Simulation summary

| formula | symmetry | case | theory | remark | result |
|---|---|---|---|---|---|
| quartz (silica) | P3<sub>2</sub>21 | copper-zirconium pair (Cu<sub>i</sub>–Zr<sub>Si</sub>), charge 0, spin 1/2, about C1 symmetry, nucleus: Zr with 4 O at 1.93 to 2.00 Å and 1 Cu at 2.61 Å, part of the defect, 2.61 Å from the atom with the most spin | r2SCAN on HSE06 geometries | this charge is never the stable one | integrated spin magnetization in the atom's Voronoi volume 0.204 electrons |
| 4H-silicon carbide | - | beryllium-boron pair (Be<sub>Si</sub>–B<sub>C</sub>), 4H polytype, charge 0, spin 1/2, on the hexagonal site of Si and the quasi-cubic site of C, about Cs symmetry, nucleus: Si with 3 C at 1.87 to 1.90 Å and 1 B at 1.93 Å, 1.93 Å from the atom with the most spin | hybrid DFT (HSE06) | this charge is never the stable one; probably depends on the cell's size | integrated spin magnetization in the atom's Voronoi volume 0.000 electrons; spin-up minus spin-down s occupation in the atom's PAW sphere -0.001 electrons; p contribution to the site's PAW-sphere spin magnetisation -0.003 electrons; atomic d spin population ρ<sub>d</sub> (PAW sphere) 0.003 electrons |
| diamond cubic silicon | - | vanadium at an interstitial site complexed with a substitutional gold atom, charge -1, spin 3/2, about C3v symmetry, nucleus: Si with 4 Si at 2.32 to 2.43 Å and 1 V at 2.49 Å, 2.49 Å from the atom with the most spin, mean of 3 alike | DD-PBE0 on HSE06 geometries | sensitive to the k-mesh | integrated spin magnetization in the atom's Voronoi volume 0.087 electrons |
| baddeleyite-type hafnium oxide | - | vacancy-tungsten pair (V<sub>O</sub>–W<sub>Hf</sub>), charge 0, spin 1, on the O site with 4 Hf at a mean 2.20 Å, about C1 symmetry, nucleus: W with 6 O at 2.06 to 2.19 Å, part of the defect and with the most spin | r2SCAN on HSE06 geometries | - | integrated spin magnetization in the atom's Voronoi volume 1.552 electrons |
| HZO | Pc | titanium-fluorine pair (Ti<sub>Hf</sub>–F<sub>O</sub>), polar orthorhombic phase, Hf and Zr in alternate (001) planes, charge 0, spin 1/2, on the O site with 2 Hf and 1 Zr at a mean 2.11 Å, about C1 symmetry, nucleus: F with 1 Ti at 2.15 Å, 1 Hf at 2.27 Å and 1 Zr at 2.29 Å, part of the defect, 2.15 Å from the atom with the most spin | r2SCAN on HSE06 geometries | - | integrated spin magnetization in the atom's Voronoi volume 0.015 electrons |
| germanium-I | - | manganese at an interstitial site, at the measured lattice, charge +2, spin 5/2, about Td symmetry, nucleus: Ge with 4 Ge at 2.44 to 2.45 Å, 5.02 Å from the atom with the most spin, mean of 4 alike | DD-PBE0 on HSE06 geometries | - | integrated spin magnetization in the atom's Voronoi volume 0.021 electrons |
| zincite (zinc oxide) | - | magnesium-copper pair (Mg<sub>Zn</sub>–Cu<sub>Zn</sub>), charge +1, spin 1, about C1 symmetry, nucleus: O with 1 Cu at 1.89 Å, 1 Mg at 1.97 Å and 2 Zn at 2.03 to 2.04 Å, 1.89 Å from the atom with the most spin | r2SCAN on HSE06 geometries | - | integrated spin magnetization in the atom's Voronoi volume 0.148 electrons |
| monoclinic zirconia | P2<sub>1</sub>/c | lead replacing zirconium, charge +1, spin 1/2, about C1 symmetry, nucleus: Pb with 7 O at 2.09 to 2.49 Å, part of the defect, 2.49 Å from the atom with the most spin | PBEsol on HSE06 geometries | - | integrated spin magnetization in the atom's Voronoi volume 0.002 electrons |
| hexagonal gallium nitride | - | indium-iron pair (In<sub>Ga</sub>–Fe<sub>Ga</sub>), charge +1, spin 2, about Cs symmetry, nucleus: Fe with 4 N at 1.89 to 1.94 Å, part of the defect and with the most spin | r2SCAN on HSE06 geometries | - | integrated spin magnetization in the atom's Voronoi volume 3.553 electrons |
| α-alumina | - | lanthanum-chlorine pair (La<sub>Al</sub>–Cl<sub>O</sub>), charge 0, spin 1/2, about C1 symmetry, nucleus: Al with 5 O at 1.79 to 1.95 Å and 1 Cl at 2.25 Å, 3.4 Å from the atom with the most spin | hybrid DFT (HSE06) | this charge is never the stable one | integrated spin magnetization in the atom's Voronoi volume 0.013 electrons; spin-up minus spin-down s occupation in the atom's PAW sphere 0.006 electrons; p contribution to the site's PAW-sphere spin magnetisation 0.003 electrons; atomic d spin population ρ<sub>d</sub> (PAW sphere) 0.001 electrons |
| B1 magnesium oxide | - | silver replacing magnesium, charge +2, spin 1/2, about D4h symmetry, nucleus: Ag with 6 O at 2.02 to 2.17 Å, part of the defect and with the most spin | DD-PBE0 on HSE06 geometries | - | integrated spin magnetization in the atom's Voronoi volume 0.315 electrons |
| diamond (carbon) | - | substitutional rhenium atom, charge 0, spin 1/2, about D2d symmetry, nucleus: C with 4 C at 1.52 to 1.55 Å, 3.93 Å from the atom with the most spin, mean of 4 alike | r2SCAN on HSE06 geometries | - | integrated spin magnetization in the atom's Voronoi volume 0.005 electrons |
| C-type yttrium oxide | - | nitrogen-aluminum pair (N<sub>O</sub>–Al<sub>Y</sub>), charge +2, spin 1/2, on the Y site with 6 O at a mean 2.28 Å, about C1 symmetry, nucleus: Al with 3 O at 1.78 to 1.81 Å and 1 N at 1.92 Å, part of the defect, 1.92 Å from the atom with the most spin | hybrid DFT (HSE06) | - | integrated spin magnetization in the atom's Voronoi volume 0.000 electrons; spin-up minus spin-down s occupation in the atom's PAW sphere -0.003 electrons; p contribution to the site's PAW-sphere spin magnetisation -0.004 electrons; atomic d spin population ρ<sub>d</sub> (PAW sphere) 0.001 electrons |
| HfSiO4 | I41/amd | F on O's site next to Ti on Hf's site, charge 0, spin 1/2, about Cs symmetry, nucleus: Si with 4 O at 1.62 to 1.63 Å, 3.45 Å from the atom with the most spin | PBEsol on HSE06 geometries | - | integrated spin magnetization in the atom's Voronoi volume 0.002 electrons |
| β-silicon nitride | P6<sub>3</sub>/m | boron-aluminum pair (B<sub>Si</sub>–Al<sub>Si</sub>), charge -1, spin 1/2, about Cs symmetry, nucleus: Si with 4 N at 1.71 to 1.78 Å, 1.78 Å from the atom with the most spin | DD-PBE0 on HSE06 geometries | - | integrated spin magnetization in the atom's Voronoi volume 0.006 electrons |
| alpha-quartz GeO2 | P3121 | Hf on Ge's site next to Hf on Ge's site, charge +1, spin 1/2, about C1 symmetry, nucleus: Ge with 4 O at 1.73 to 1.74 Å, 3.36 Å from the atom with the most spin | r2SCAN on HSE06 geometries | a lower, rearranged state exists | integrated spin magnetization in the atom's Voronoi volume -0.001 electrons |
| zinc-blende GaP | F-43m | Mg on Ga's site next to Mg on Ga's site, charge -1, spin 1/2, about C2v symmetry, nucleus: P with 3 Ga at 2.33 to 2.35 Å and 1 Mg at 2.48 Å, 3.89 Å from the atom with the most spin, mean of 2 alike | PBEsol on HSE06 geometries | probably depends on the cell's size | integrated spin magnetization in the atom's Voronoi volume 0.071 electrons |
| antiferrodistortive strontium titanate | - | ruthenium replacing titanium, charge 0, spin 1, about C1 symmetry, nucleus: Ti with 6 O at 1.87 to 2.04 Å, 3.92 Å from the atom with the most spin | r2SCAN on HSE06 geometries | some of the distortion may be the host's own | integrated spin magnetization in the atom's Voronoi volume 0.011 electrons |
| zinc-blende SiGe | - | nickel replacing silicon, an ordered alloy, charge -1, spin 1/2, about Cs symmetry, nucleus: Ge with 4 Si at 2.40 Å, 6.1 Å from the atom with the most spin, mean of 2 alike | DD-PBE0 on HSE06 geometries | not the lowest state that a search found; not HSE06's ground state | integrated spin magnetization in the atom's Voronoi volume 0.023 electrons |
| ZB gallium arsenide | - | vacancy-arsenic pair (V<sub>Ga</sub>–As<sub>Ga</sub>), charge -2, spin 1/2, about Cs symmetry, nucleus: Ga with 4 As at 2.45 to 2.46 Å, 6.11 Å from the atom with the most spin, mean of 2 alike | DD-PBE0 on HSE06 geometries | - | integrated spin magnetization in the atom's Voronoi volume 0.009 electrons |